DFT results

We ran DFT (PBE) on the (11-20) trigonal LiNbO$_{3}$ surface (7.8-Å-thick slab) and found that its conduction band minimum below the vacuum level is 4.12 eV. When LiNbO3 (R3c) is measured, the electron affinity is 1.5 eV.
We ran DFT (PBE) on the (0 0 1) ordered Zr$_{0.5}$Ti$_{0.5}$O$_{2}$ surface (space group P2/c) (7.7-Å-thick slab) and found that its conduction band minimum below the vacuum level is 3.73 eV.
We ran r2SCAN+D3(BJ) on a nanosheet of 10H-PbI$_{2}$ (N = 2 layers) and found that its energy of cleavage is 0.17 J m-2.
When the (11-20) 4H-ZnS surface (space group P6$_{3}$mc) (5.8-Å-thick slab) is calculated with HSE06@PBE, the calculated band gap E$_{g}$ is 3.74 eV. In experiments on bulk ZnS (4H, P63mc), the band gap is 3.85 eV.
We ran PBE+D3(BJ) on W3MoSe8 (space group Pmm2) and found that its unit cell dimension a is 3.280 Å, its unit-cell parameter b is 12.77 Å and its c-axis lattice parameter is 5.682 Å.
We ran DFT (PBE) on GaBP2 (space group P-4m2) and found that its unit cell dimension a is 3.504 Å and its c-axis lattice parameter is 5.182 Å.
We ran DFT (PBE) on the (1 0 0) surface of Ti$_{4}$O$_{5}$ (titanium oxide) (space group I4/m) (13.3-Å-thick slab) and found that its average DOS within approximately ±0.2 eV of the Fermi level is 0.452 states/eV per atom.
When As1 Te1 Ti1 (space group Immm) is calculated with DFT (PBEsol), the enthalpy of formation is -0.77 eV/atom.
We ran DFT (PBE) on the (010) surface of orthorhombic Sr2Si (space group Pnma) (10.3 Å film) (remark: doubtful: the gap is so narrow that the bands may be crossed or inverted) and found that its calculated band gap E$_{g}$ is 0.12 eV.
We ran DFT (LDA) on In substituting for Hg in HgZnSTe (space group R3m) (1 in 7) (remark: doubtful: it includes the strain energy of another functional's geometry) and found that its energy of substitution is -0.14 eV.
We ran DFT (PBE) on the (11-20) surface of InGa$_{2}$Al$_{2}$As$_{5}$ (indium gallium aluminum arsenide) (space group R3m) (8.2-Å-thick slab) and found that its mean nearest-neighbour distance is 2.485 Å, its film thickness (nucleus to nucleus) is 7.228 Å and its shortest interatomic distance is 2.450 Å.
We ran DFT (PBEsol) on Ge1 Hf2 O16 Si1 Ti4 (space group I222) and found that its crystal density is 5.452 g/cm^3, its mean nearest-neighbour distance is 1.887 Å, its unit cell dimension a is 5.326 Å, its unit-cell parameter b is 9.691 Å, its c-axis lattice parameter is 10.68 Å and its mean Ge–neighbor distance (6 nearest neighbors) is 1.910 Å.
We ran DFT (r2SCAN) on the (0 1 0) surface of GaNbO$_{4}$ (gallium niobium oxide) (space group Cmmm) (10.0-Å-thick slab) and found that its γ$_{surf}$ is 0.46 J m-2.
When ordered PtSi$_{0.25}$Ge$_{0.75}$ (space group Pm) is calculated with DFT (PBEsol), the enthalpy of formation is -0.56 eV/atom.
When bismuth at the silicon position (next to 4 C) in C2 Ge1 Si2 Sn1 (space group P3m1) (site fraction 1/8) is calculated with DFT (PBEsol), the average DOS within approximately ±0.4 eV of the Fermi level is 0.143 states/eV per atom.
We ran Stillinger-Weber (force field) on Cd3 S1 Se3 Zn1 (space group Pm) and found that its K$_{0}$ is 60 GPa.